Simulation summary

According to harmonic transition-state theory on rev-vdW-DF2, breakdown of Al(CH3)3F already adsorbed on molybdenum (321) into Al(CH3)2F* and CH3* (remark: this method missed its lab check on barriers; a bond is so stretched that an adsorbate may be little more than its pieces; the barrier may be far too high, as the path may not begin at the reactant's lowest pose; the path may not begin at the reactant's pose) has a log₁₀ of the forward rate constant kf (s⁻¹) at 200 °C of 9.4, a log₁₀ of the forward rate constant kf (s⁻¹) at 300 °C of 10.2 and a log₁₀ of the forward rate constant kf (s⁻¹) at 400 °C of 10.7.

At the r2SCAN-D4//ωB97X-D3(BJ) level, the gas-phase dissociative electron attachment e⁻ + Ta(NtBu)(OH)3 → Ta(NtBu)(OH)2 + OH⁻ (remark: not checked against measurements) shows a thermodynamic threshold (T = 0 K) of 3.76 eV.

According to a collision-limit estimate on ωB97M-V//PBE0-D3(BJ), the gas-phase reaction Mo(OH)6 → Mo(OH)5 + OH (remark: not checked against measurements) has a log₁₀ of the upper-bound high-pressure-limit rate coefficient in s⁻¹ at 200 °C of -2.4, a log₁₀ of the upper-bound high-pressure-limit rate coefficient in s⁻¹ at 300 °C of 1.3 and a log₁₀ of the upper-bound high-pressure-limit rate coefficient in s⁻¹ at 400 °C of 4.0.

According to LAK on r2SCAN geometries, an O atom (bonded to 2 Ga and 1 Zn; 3.15 Å from the defect) at an O vacancy (charge +2; the missing O was bonded to 1 In, 1 Ga and 1 Zn; nearest metals Zn at 2.3 Å, Zn at 2.8 Å, Ga at 3.0 Å, Ga at 3.0 Å and In at 3.2 Å) in InGaZnO4 quenched into the amorphous state at 3 K ps⁻¹ (remark: such values missed their lab check; a learned potential made the glass) has a ¹⁷O QCC (C_Q) of -4.59 MHz.

According to rev-vdW-DF2, the reaction Nb(Cp)* → Nb* + (Cp)* on Si-terminated NbSi2(10-12) (remark: this method puts whole depositions too far uphill; the surface itself rearranges) has a reaction energy with each species adsorbed separately of 2.12 eV.

At the r2SCAN-D4/SMD//B3LYP-D4 with 12 explicit outer waters level, NO2⁻ binding to [Fe(H2O)6]³⁺ in water (giving [Fe(NO2)(H2O)5]²⁺ + H2O) (ligand, in any protonation state: nitrite) (remark: the same calculation in ωB97M-V/SMD missed its lab check; the method's mean absolute error on like measurements is 1.9 log units) shows a lg K for complex formation at 25 °C of 1.5.

At the CCSD(T)//ωB97X-D3(BJ) level, the removal of one hydrogen atom from an isolated CrO2H2 molecule to leave CrO2H (remark: not checked against measurements; some of this molecule's thresholds have a large triples correction) shows a bond dissociation energy at 0 K of 2.42 eV.

According to transition-state theory on HSE06-D3(BJ)//r2SCAN+rVV10, the reaction N-H* + Ru(EtCp)2 → N-Ru(EtCp)* + EtCpH (Ru(EtCp)2 = bis(ethylcyclopentadienyl)ruthenium) at a full inhibitor layer of HCOOH (bound by HCOOH + NH2* → CHO2* + NH3; 4.3 per nm²), less one molecule per cell, on amorphous Si3N4, surface groups: 4.3 NH2/nm² + 4.3 NH/nm² (1.16 nm² cell, gas at 10 Pa) (remark: not checked against measurements; an unconfirmed saddle; its edge-sharing tetrahedra may be unusually reactive; one patch of a glass that a learned potential made; the slab has a lower form; with estimated vibrations) has a base-10 logarithm of the reverse rate coefficient in s⁻¹ at 250 °C of 4.3 and a log10 of the probability of reaction per gas-surface collision at 250 °C of -24.2.